Calculated properties

With rSCAN, we obtain for a $\mathrm{Sb_{Bi}}$ center (site 1 of 2) in Bi$_3$AsS$_6$ (space group Cmc2$_1$) (16.7% Sb) (remark: doubtful: the cells may differ in a second way, such as a distortion that only some of them made, so their differences needn't come from the stated change) a computed largest energy gap near the Fermi level of 1.575 eV and a computed energy gap between occupied and unoccupied states of 1.575 eV.